Crystal & Space group & Case & Theory & Remark & Result \\
\hline
C$_{11}$H$_{12}$FIN$_4$O$_3$ & P1 & - & TASK & - & hole eff. mass (directional harmonic avg.) 2.584 m_0 \\
Ga5N2P2As & Imm2 & +1% uniaxial strain along [010] & PBEsol & doubtful & hole eff. mass (directional harmonic avg.) 0.144 m_0 \\
KCsI$_2$O$_6$ & Pm & +0.75% biaxial strain in the (001) plane & PBEsol & - & hole eff. mass (directional harmonic avg.) 0.685 m_0; strain-induced change in total energy 0.192 meV per atom; mean in-plane normal stress in the tension-positive convention 0.433 GPa \\
C$_4$H$_{10}$N$_2$O$_4$ & P2$_1$2$_1$2$_1$ & -1% biaxial strain in the (001) plane & r²SCAN+D3(BJ) & - & hole eff. mass (directional harmonic avg.) 4.036 m_0 \\
n-decane (C$_{10}$H$_{22}$) & - & - & rVV10 & doubtful & hole eff. mass (directional harmonic avg.) 2.500 m_0 \\
GaInP$_2$ & P3m1 & +3% biaxial strain in the (0001) plane & r2SCAN & - & hole eff. mass (directional harmonic avg.) 0.234 m_0; strain-induced change in total energy 19.67 meV per atom; mean in-plane normal stress in the tension-positive convention 4.458 GPa \\
CdZnCaSeO$_6$ & R3 & - & PBEsol & doubtful & hole eff. mass (directional harmonic avg.) 4.748 m_0 \\
Au2HfS2Se & C2/m & - & r2SCAN & doubtful & hole eff. mass (directional harmonic avg.) 0.704 m_0 \\
HfCdO$_3$ & R-3 & - & LDA & doubtful & hole eff. mass (directional harmonic avg.) 1.255 m_0 \\
Cs2TeCl4Br2 & I4/mmm & - & r2SCAN & - & hole eff. mass (directional harmonic avg.) 1.497 m_0 \\
C$_4$H$_5$N$_3$O$_2$ & P1 & at 6 GPa & BLYP+D3 & - & hole eff. mass (directional harmonic avg.) 1.482 m_0 \\
C$_{16}$H$_2$Br$_2$F$_{10}$N$_4$ & P-1 & at 4 GPa & r²SCAN+D4 & - & hole eff. mass (directional harmonic avg.) 2.063 m_0 \\
Ta4Ir5Bi5 & I-4 & on the lattice of Ta4Ir5Sb5 & PBEsol & - & hole eff. mass (directional harmonic avg.) 0.665 m_0 \\
ScCuBe$_2$Te$_4$ & Ama2 & - & MVS & - & hole eff. mass (directional harmonic avg.) 1.110 m_0 \\
C$_8$H$_{18}$N$_2$O$_4$ & C2/m & - & mTASK & doubtful & hole eff. mass (directional harmonic avg.) 4.216 m_0 \\
C$_{10}$H$_8$As$_3$O$_6$Nb & C2 & - & PBEsol & doubtful & hole eff. mass (directional harmonic avg.) 4.919 m_0 \\
Pb5CdSn2S8 & Cm & - & r2SCAN & - & hole eff. mass (directional harmonic avg.) 0.334 m_0 \\
TiZnF$_6$ & P-31c & - & LDA & - & hole eff. mass (directional harmonic avg.) 3.323 m_0; G$_{VRH}$ 36.50 GPa; Hill-averaged Young's modulus 94.92 GPa; single-crystal elastic constant C11 112.5 GPa; single-crystal elastic constant C12 53.69 GPa \\
C13H10N4Te5 & C2 & -1.5% biaxial strain in the (010) plane & r²SCAN+D3(BJ) & - & hole eff. mass (directional harmonic avg.) 1.280 m_0 \\
Sr$_4$Ba$_2$N$_3$H$_3$ & C2/m & +1.5% biaxial strain in the (010) plane & r2SCAN & doubtful & hole eff. mass (directional harmonic avg.) 2.169 m_0 \\
InSiO$_3$ & P-31m & -2% uniaxial strain along [1-100] & LDA & - & hole eff. mass (directional harmonic avg.) 0.992 m_0 \\
AgNCO & P2$_1$/m & - & PBEsol+D3(BJ) & doubtful & hole eff. mass (directional harmonic avg.) 1.688 m_0 \\
Ta$_2$SrO$_6$ & C2/m & +1% biaxial strain in the (100) plane & BEEF-vdW & doubtful & hole eff. mass (directional harmonic avg.) 1.448 m_0 \\
K3BiAs6Se12 & P-3 & +1% uniaxial strain along [1-100] & PBEsol & doubtful & hole eff. mass (directional harmonic avg.) 1.343 m_0 \\